{"compound": "(2×1) Si0.5Ge0.5(100) with one chlorine atom chemisorbed on each atom of the surface dimers", "system": "etch step (*Ge)GeCl3 → *GeCl + GeCl2(g) (GeCl2 leaving; once the site has reacted with 2 HCl), Ge with initial-state bonds to Cl at 2.15, 2.15 and 2.16 Å and to Ge at 2.49 Å, 2.15 Å and 2.49 Å bonds cleaving, in a 1.22 nm² cell", "method": "r2SCAN+rVV10", "remark": "includes the strain of a crowded layer; may include the relief of strain in an etched pit; one random arrangement of the alloy", "length of the new Ge-Cl bond in the product [Å]": 2.21}